| formula | space group | theory | remark | calculated band gap E_g [eV] |
|---|---|---|---|---|
| Gd3YAl4O12 | Pm | HSE06 | - | 6.92 |
| NaSrSmCl6 | No. 163 | HSE06 | 4f levels left out | 6.39 |
| Tl3MnSn2Te6 | C2/m | HSE06 | - | 0.00 |
| ordered Ta0.25Nb0.75 | No. 225 | r2SCAN | - | 0.00 |
| Nb5Zn | P4/mmm | r2SCAN | - | 0.00 |
| Bi3OTe3 | No. 176 | HSE06 | - | 0.00 |
| Mg6Al7 | No. 166 | r2SCAN | - | 0.00 |
| SnHCl3 | No. 14 | r²SCAN+rVV10 | - | 3.84 |
| Rb3Na2CeF9 | No. 164 | HSE06 | - | 3.26 |
| SrCuAuSi2 | No. 119 | r2SCAN | - | 0.00 |
| Cs2SbCl4F2 | P-1 | HSE06 | - | 1.11 |
| Ga4VO8 | C2/m | HSE06 | - | 3.16 |
| Ce2SbBr2 | No. 164 | HSE06 | - | 0.00 |
| Ba2PrRuO6 | No. 225 | HSE06 | 4f levels left out | 2.26 |
| La3AuTe2 | No. 12 | HSE06 | - | 0.00 |
| ordered KBr0.5Cl0.5 | No. 166 | HSE06 | - | 5.86 |
| AlSe (aluminum monoselenide) | No. 12 | HSE06 | - | 1.98 |
| C3H10Cu2N14 | No. 2 | HSE06 | - | 2.57 |
| Li3SmTb2S6 | C2/m | HSE06 | 4f levels left out | 2.76 |
| C9H11MnN9O2 | No. 15 | HSE06 | - | 2.84 |
| Rh2PdSn | P4/mmm | HSE06 | - | 0.00 |
| AgAlCl5 | C2/c | HSE06 | - | 1.46 |
| Cs3Zn2CoF9 | No. 166 | HSE06 | - | 4.68 |
| Mn4(P4O13)(PO4)(P2O7) | No. 2 | HSE06 | - | 2.14 |
| FrTlCl3 | No. 148 | HSE06 | - | 1.60 |
| Bi2FeGaO6 | No. 1 | r²SCAN+U | - | 2.55 |
| Pd2PtGe | No. 69 | HSE06 | - | 0.00 |
| K3Nb(O2)4 | I-42m | r2SCAN | - | 3.30 |
| Th4SiPTe2 | No. 10 | r²SCAN+rVV10 | - | 0.00 |
| K4UNp3S8 | No. 166 | HSE06 | - | 0.54 |
| BaCuN | No. 131 | HSE06 | - | 0.00 |
| ordered Ba0.5Sr0.5Mg0.5Zn0.5 | No. 216 | r2SCAN | - | 0.00 |